DFT-r2SCAN gives InZn₄Ag₄ (space group #139) a reflection dip wavelength λ_dip of 420 nm and a dip reflectivity R_dip of 72 %.
r2SCAN+rVV10 gives ScAuLa₂Te₅ (space group #36) an electron effective mass me* along the a direction of 0.39 m0, an electron effective mass along [001] of 0.68 m0 and an electron effective mass along b of 0.92 m0.